Computed values

PBE predicts that rhombohedral BaSnF6 (R-3) has a total (electronic + ionic) dielectric constant of 5.0. Measurements on unstrained LiCl (Fm-3m) find a static permittivity of 11.05 (static). PBEsol gives B1 LiCl (-2% biaxial strain in the (001) plane) a total (electronic + ionic) dielectric constant of 11.4. When unstrained YAlO3 (orthorhombic, Pnma) is measured, the static permittivity is 16 (at 1 MHz). PBEsol predicts that YAlO3 (R-3c) (+0.5% uniaxial strain along [0001]) has a total (electronic + ionic) dielectric constant of 88.2. PBEsol gives rhombohedral Sr2BN2Br (R-3m) (-1% biaxial strain in the (0001) plane) a total (electronic + ionic) dielectric constant of 7.7. PBE gives tetragonal NaAlH4 (I4_1/a) a total (electronic + ionic) dielectric constant of 9.2. PBEsol gives In2Si2O7 (C2/m) (at 12 GPa) a total (electronic + ionic) dielectric constant of 11.1. When SrF2 (Fm-3m) is measured, the static permittivity is 6.4647 (fluorite, 298 K). LDA predicts that cubic SrF2 (Fm-3m) has a total (electronic + ionic) dielectric constant of 6.5. Experimentally, unstrained GaP (cubic, F-43m) has a static permittivity of 11.1. PBEsol gives rhombohedral GaP (R-3m) (+1.5% biaxial strain in the (0001) plane, other dimensions held) (remark: doubtful) a total (electronic + ionic) dielectric constant of 14.2. Experimentally, unstrained SnS2 (P-3m1) has a static permittivity of 6.2 (along c, infrared reflectivity). PBE gives tetragonal SnS2 (I-42d) (+1.2% biaxial strain in the (001) plane) a total (electronic + ionic) dielectric constant of 8.7. As measured, unstrained AlF3 (R-3c) has a static permittivity of 6. PBEsol predicts that cubic AlF3 (+1.5% uniaxial strain along [001]) has a total (electronic + ionic) dielectric constant of 4.9. PBE gives tetragonal SnCO4 (I-4) (-1.2% biaxial strain in the (001) plane) a total (electronic + ionic) dielectric constant of 7.6. When unstrained ZnTe (zincblende, F-43m) is measured, the static permittivity is 10.1 (single crystal). PBE predicts that cubic ZnTe (+1.5% biaxial strain in the (001) plane, other dimensions held) (remark: doubtful) has a total (electronic + ionic) dielectric constant of 12.8.